Simulation summary

crystal & space group & system & theory & remark & lowest optical-branch frequency at the BZ center (negative for an imaginary mode) [cm⁻¹] \\
\hline
Ag$_{2}$SI$_{4}$ & #87 & - & MACE-MPA-0 (machine-learned potential) & doubtful: it relaxed to a cell whose proportions differ from the given one's by over 8% & 31.87 \\
Sr2H4SeS3 & Cm & -1% uniaxial strain along [001] & rVV10 & - & 15.16 \\